Simulation summary

Eu₂BN₂Br in R3̄m, rhombohedral by r2SCAN meta-GGA => density 5.64 g/cm^3, decomposition energy ΔE_d (compound minus competing phases) -41 meV per atom, atomization energy per atom 5.17 eV atom⁻¹
SrPbNdCoTi₂O₉ in Ima2, orthorhombic by r²SCAN+rVV10 (remark: 4f moments left out) => total magnetic moment per atom 0.00 Bohr magnetons per atom
Si₂B₇P₇ in R3m, rhombohedral by r²SCAN, of the electrons alone, at long wavelengths => refractive index anisotropy (Δn) 0.088, index of refraction (n) 3.093
Sn₄GeSi₃ in P4̄3m, cubic by r2SCAN meta-GGA => density 4.75 g/cm^3, decomposition energy ΔE_d (compound minus competing phases) 120 meV per atom, atomization energy per atom 3.75 eV atom⁻¹
poly(triazine imide) (C₂HN₃) in P6₃/mcm, hexagonal by r²SCAN+rVV10 => heat of formation -0.02 eV atom⁻¹
Sc₃S₄ in Pm3̄m, cubic by r2SCAN meta-GGA => bulk modulus 97 GPa
Ba₇Zn₆Hf₄O₂₁ in F4̄3m, cubic by r2SCAN meta-GGA => modulus of rigidity (G) 42 GPa, Young modulus 110 GPa
Ag₂ZnIn₇ (213) in I4/mmm, tetragonal by r2SCAN meta-GGA => work function Φ 4.04 eV
GaTe in I4/mcm by r²SCAN+rVV10 => total magnetic moment per atom 0.00 Bohr magnetons per atom
YMg₃Pd₄GeSb₃ in P4̄3m, cubic by r²SCAN+rVV10 => modulus of rigidity (G) 33 GPa, Young modulus 89 GPa
LaCuSnTe in P4/nmm, tetragonal by DFT (PBEsol) => mean atomic volume 24.2 Å³/atom
Ta5GaSn2 in I4/mcm, (001) surface by r2SCAN meta-GGA => work function Φ 3.95 eV
Ca₂AuP in R3̄m, rhombohedral by HSE06 hybrid DFT => theoretical bandgap energy 0.81 eV
ZnGa₂GeN₄ (210) in Pc, monoclinic by r2SCAN meta-GGA => surface energy σ 1.84 J m-2
Mg₆B₂N in P6̄m2, hexagonal by r2SCAN meta-GGA => mean atomic volume 15.4 Å³/atom
behierite (TaBO₄), temperature: 300, grain: 20 by Boltzmann equation in r²SCAN => orientation-averaged phonon thermal conductivity at room temperature from r²SCAN Boltzmann transport calculations 46.09 W/(m·K), worst-direction phonon thermal conductivity k_ph at room temperature (Boltzmann transport, r2SCAN) 43.12 W/(m·K), max/min LTC anisotropy at room temperature (DFT-r2SCAN + BTE) 1.21, ⟨Γ/ω⟩ (phonon BTE, r2SCAN, 300 K) 0.65 %, off-diagonal fraction κ_OD/κ_L at room temperature (BTE, r2SCAN) 0.98 %, average lattice thermal conductivity at room temperature for a grain size of 20 nm (r2SCAN) 9 W/(m·K)